AM05 predicts that rhombohedral SnPbTe2 (space group R-3m) has a calculated Eg of 0.38 eV. GW (G₀W₀@PBE) predicts that tetragonal ordered Cd0.5Zn0.5Te (space group P-4m2) has a calculated Eg of 1.65 eV.